First-principles data

DFT-r2SCAN run on monoclinic hafnium oxide (P2_1/c, #14), Be_Hf, lowest-energy structure taken separately for each charge (remark: not checked against measurements) finished: lowest principal elastic dipole moment at charge -2 and E_F = E_v (positive sign: defect expands the lattice) = -2.4 eV, middle of the three eigenvalues of the elastic dipole P, charge state q = -2, Fermi level pinned at the VBM, P > 0 for expansion = 3.9 eV, maximum eigenvalue of the elastic dipole tensor P_ij for q = -2 and E_F = E_VBM (positive = expansive) = 11.3 eV
DFT-r2SCAN run on baddeleyite (zirconia), Mn_i, most stable configuration on the diffusion path (remark: a rival form or path lies close; the supercell may bias an open shell's anisotropy; not checked against measurements) finished: lowest principal elastic dipole moment at charge +3 and E_F = E_v (positive sign: defect expands the lattice) = -0.1 eV, middle of the three eigenvalues of the elastic dipole P, charge state q = +3, Fermi level pinned at the VBM, P > 0 for expansion = 11.7 eV, maximum eigenvalue of the elastic dipole tensor P_ij for q = +3 and E_F = E_VBM (positive = expansive) = 18.2 eV
DFT-HSE06 run on zinc blende silicon carbide, (N_C–B_Si) defect complex, lowest-energy structure taken separately for each charge (remark: not checked against measurements) finished: lowest principal elastic dipole moment at charge 0 (positive sign: defect expands the lattice) = -15.2 eV, P_2 (q = 0), elastic dipole tensor eigenvalue with P_1 ≤ P_2 ≤ P_3 (positive for expansion) = -15.2 eV, highest principal component of the elastic dipole tensor, P_max (charge state 0, positive for expansion of the host) = -0.5 eV
DD-r2SCAN run on diamond cubic silicon (Fd-3m, #227), Mn_i, lowest-energy structure taken separately for each charge finished: lowest principal elastic dipole moment at charge +1 and E_F = E_v (positive sign: defect expands the lattice) = 3.4 eV, middle of the three eigenvalues of the elastic dipole P, charge state q = +1, Fermi level pinned at the VBM, P > 0 for expansion = 4.3 eV, maximum eigenvalue of the elastic dipole tensor P_ij for q = +1 and E_F = E_VBM (positive = expansive) = 4.3 eV
DFT-r2SCAN run on cubic carbon (Fd-3m, #227), (V_C–V_C) defect complex, lowest-energy structure taken separately for each charge (remark: the spin is unsure) finished: lowest principal elastic dipole moment at charge 0 (positive sign: defect expands the lattice) = -12.3 eV, P_2 (q = 0), elastic dipole tensor eigenvalue with P_1 ≤ P_2 ≤ P_3 (positive for expansion) = 2.1 eV, highest principal component of the elastic dipole tensor, P_max (charge state 0, positive for expansion of the host) = 9.9 eV
DD-r2SCAN run on alpha-gallium nitride, Hg_Ga, lowest-energy structure taken separately for each charge (remark: not checked against measurements) finished: lowest principal elastic dipole moment at charge 0 (positive sign: defect expands the lattice) = 9.6 eV, P_2 (q = 0), elastic dipole tensor eigenvalue with P_1 ≤ P_2 ≤ P_3 (positive for expansion) = 14.2 eV, highest principal component of the elastic dipole tensor, P_max (charge state 0, positive for expansion of the host) = 15.4 eV
DFT-HSE06 run on wurtzite aluminum nitride (P6_3mc, #186), (V_N–Li_Al) defect complex, lowest-energy structure taken separately for each charge (remark: not checked against measurements) finished: lowest principal elastic dipole moment at charge +1 and E_F = E_v (positive sign: defect expands the lattice) = 8.5 eV, middle of the three eigenvalues of the elastic dipole P, charge state q = +1, Fermi level pinned at the VBM, P > 0 for expansion = 10.2 eV, maximum eigenvalue of the elastic dipole tensor P_ij for q = +1 and E_F = E_VBM (positive = expansive) = 13.3 eV
DD-r2SCAN run on theta-alumina, (V_O–Si_Al) defect complex, lowest-energy structure taken separately for each charge (remark: not checked against measurements) finished: lowest principal elastic dipole moment at charge -1 and E_F = E_v (positive sign: defect expands the lattice) = -10.7 eV, middle of the three eigenvalues of the elastic dipole P, charge state q = -1, Fermi level pinned at the VBM, P > 0 for expansion = 0.1 eV, maximum eigenvalue of the elastic dipole tensor P_ij for q = -1 and E_F = E_VBM (positive = expansive) = 9.4 eV
DFT-PBEsol run on hexagonal lanthanum oxide (P-3m1, #164), (V_La–Hf_La) defect complex, most stable configuration on the diffusion path (remark: a rival form or path lies close; not checked against measurements) finished: lowest principal elastic dipole moment at charge -2 and E_F = E_v (positive sign: defect expands the lattice) = -7.0 eV, middle of the three eigenvalues of the elastic dipole P, charge state q = -2, Fermi level pinned at the VBM, P > 0 for expansion = 0.0 eV, maximum eigenvalue of the elastic dipole tensor P_ij for q = -2 and E_F = E_VBM (positive = expansive) = 0.2 eV
DFT-r2SCAN run on monoclinic IGZO (P2/m, #10), Mg_i, cation-ordered cell, lowest-energy image of the migration path (remark: not checked against measurements) finished: lowest principal elastic dipole moment at charge +2 and E_F = E_v (positive sign: defect expands the lattice) = 8.7 eV, middle of the three eigenvalues of the elastic dipole P, charge state q = +2, Fermi level pinned at the VBM, P > 0 for expansion = 15.4 eV, maximum eigenvalue of the elastic dipole tensor P_ij for q = +2 and E_F = E_VBM (positive = expansive) = 33.4 eV
DFT-HSE06 run on β-gallium oxide (C2/m, #12), (Li_Ga–C_O) defect complex, lowest-energy structure taken separately for each charge (remark: not checked against measurements) finished: lowest principal elastic dipole moment at charge +2 and E_F = E_v (positive sign: defect expands the lattice) = 4.3 eV, middle of the three eigenvalues of the elastic dipole P, charge state q = +2, Fermi level pinned at the VBM, P > 0 for expansion = 11.8 eV, maximum eigenvalue of the elastic dipole tensor P_ij for q = +2 and E_F = E_VBM (positive = expansive) = 23.1 eV
DD-r2SCAN run on rhombohedral lanthanum aluminate (R-3c, #167), (H_i–H_i) defect complex, lowest-energy structure taken separately for each charge (remark: rough, as the host's stress is far from linear; not checked against measurements) finished: lowest principal elastic dipole moment at charge +2 and E_F = E_v (positive sign: defect expands the lattice) = 3.6 eV, middle of the three eigenvalues of the elastic dipole P, charge state q = +2, Fermi level pinned at the VBM, P > 0 for expansion = 5.8 eV, maximum eigenvalue of the elastic dipole tensor P_ij for q = +2 and E_F = E_VBM (positive = expansive) = 21.5 eV